Calculated properties

- InGaZnO4 in the amorphous state, Ga atom (neighbours O at 1.91, 1.93, 2.05, 2.07 and 2.13 Å; H at 1.62 Å; nearest metal In at 2.97 Å; 1.62 Å from the defect) at an O vacancy holding one H (charge -1; as H on metal; the missing O was bonded to 3 In and 1 Ga; nearest metals In at 1.6 Å, In at 1.8 Å, In at 2.2 Å, Zn at 3.5 Å and Ga at 3.6 Å): r²SCAN (remark: not checked against measurements; a learned potential made the glass; metals trap two of the electrons, and in HSE06 such forms are almost never as stable as charge +1; without the cell's charged background, about 0.2 eV higher per unit of positive charge; with the core hole its sign may differ) initial-state contribution to the Ga 1s binding energy shift from the average over Ga atoms in the defect-free film -0.18 eV, initial-state Ga 1s core-level binding energy shift relative to the same atom in the defect-free structure 0.09 eV